First-principles data

Within r²SCAN, neutral oxygen at an interstitial site in hexagonal WSi₂ (P6₂22, #180) (27-atom cell, W-rich) (remark: doubtful: it includes the strain energy of another functional's geometry) is found to have a formation enthalpy of 1.4 eV.
Within PET-OMat-S (machine-learned potential), a neutral Ca vacancy (7-fold site) in Ca3Al2Ge2 (Immm) (35-atom cell, from the pure elements) is found to have a formation enthalpy of 2.1 eV.
A neutral tungsten-on-niobium antisite in NbWSi₄ (C2/m, #12) (36-atom cell, from the pure elements) was studied in SevenNet-l3i5 (machine-learned potential), where its formation enthalpy equals 0.6 eV.
Within r²SCAN, the neutral nitrogen self-interstitial in delta′-NbN (P6₃/mmc, #194) (36-atom cell, Nb-rich) is found to have a formation enthalpy of 7.0 eV.
A neutral oxygen vacancy (next to 3 Sn) in Sn₃Zn₂O₈ (P6₃mc, #186) (26-atom cell, from the pure elements) was studied in RPBE (remark: doubtful: it includes the strain energy of another functional's geometry), where its formation enthalpy equals 3.2 eV.
Within PBEsol, a neutral cobalt-on-titanium antisite in C15 Co₂Ti (24-atom cell, Ti-rich) (remark: doubtful: the cells may be in different spin or electronic states, so their differences needn't come from the stated change) is found to have a formation enthalpy of 1.9 eV.
A neutral silicon-on-palladium antisite (site 2 of 3) in Pd₅PtSi₃ (Amm2, #38) (36-atom cell, from the pure elements) was studied in MACE-MPA-0 (machine-learned potential), where its formation enthalpy equals 2.3 eV.
Within PBE, neutral fluorine at an interstitial site in half-Heusler CoTiSb (F4̄3m, #216) (24-atom cell, from the pure elements) is found to have a formation enthalpy of 0.7 eV.
A neutral phosphorus vacancy (site 3 of 6) in Al₅GaP₆ (P1, #1) (48-atom cell, from the pure elements) was studied in r²SCAN (remark: doubtful), where its formation enthalpy equals 4.7 eV.
A neutral oxygen vacancy (site 2 of 3) in ordered Cd₀.₆Zn₀.₄O (R3̄m, #166) (30-atom cell, from the pure elements) was studied in PBEsol, where its formation enthalpy equals 3.2 eV.
A neutral molybdenum vacancy in alpha-MoB₂ (P6/mmm, #191) (24-atom cell, B-rich) was studied in r²SCAN+rVV10 (remark: doubtful: it includes the strain energy of another functional's geometry), where its formation enthalpy equals -0.8 eV.
Within PBE, a neutral boron-on-aluminum antisite in AlBAsSb (R3m, #160) (28-atom cell, from the pure elements) is found to have a formation enthalpy of 1.3 eV.
Within optB88-vdW, a neutral yttrium vacancy in TiYGe (P4/nmm, #129) (24-atom cell, from the pure elements) (remark: doubtful: it includes the strain energy of another functional's geometry) is found to have a formation enthalpy of 3.3 eV.
A neutral selenium vacancy in β-InSe (32-atom cell, In-rich) was studied in MACE-MPA-0+D3(BJ) (machine-learned potential), where its formation enthalpy equals 1.5 eV.
Within RPBE, a neutral S vacancy in CdZn3S2Se2 (Cmm2) (32-atom cell, from the pure elements) (remark: doubtful: it includes the strain energy of another functional's geometry) is found to have a formation enthalpy of 2.3 eV.
A neutral Te-on-W antisite (next to 6 Te) in W2Mo2S3Te5 (Pm) (24-atom cell, from the pure elements) was studied in rev-vdW-DF2, where its formation enthalpy equals 2.9 eV.
A neutral silicon vacancy (4-fold site) in PdRuSi₄ (R3̄m, #166) (24-atom cell, from the pure elements) was studied in PBE, where its formation enthalpy equals 1.0 eV.
Within MACE-MPA-0 (machine-learned potential), a neutral magnesium vacancy (site 2 of 2) in FeMg₃B₈ (Cmmm, #65) (24-atom cell, from the pure elements) is found to have a formation enthalpy of 2.0 eV.
Within SevenNet-0+D3(BJ) (machine-learned potential), a neutral silicon vacancy in Si₂N₂O (Cmc2₁, #36) (30-atom cell, from the pure elements) is found to have a formation enthalpy of 12.8 eV.
Within PBE, a neutral lanthanum-on-copper antisite in Cu₂LaGe₂ (I4/mmm, #139) (25-atom cell, from the pure elements) is found to have a formation enthalpy of 2.4 eV.
Within rev-vdW-DF2, a neutral H interstitial in GeSi7 (Pm) (32-atom cell, Ge-rich) (remark: doubtful: it includes the strain energy of another functional's geometry) is found to have a formation enthalpy of 1.6 eV.
Within MACE-MPA-0 (machine-learned potential), a neutral zirconium vacancy in NaCl-type ZrAs (32-atom cell, Zr-rich) is found to have a formation enthalpy of 1.4 eV.
A neutral zirconium vacancy (site 2 of 2) in CrZr₄N₅ (Immm, #71) (30-atom cell, from the pure elements) was studied in LDA (remark: doubtful: it includes the strain energy of another functional's geometry), where its formation enthalpy equals 4.6 eV.
A neutral S vacancy (site 8 of 8) in CdZn7S8 (P3m1) (48-atom cell, from the pure elements) was studied in r²SCAN+D3(BJ), where its formation enthalpy equals 3.8 eV.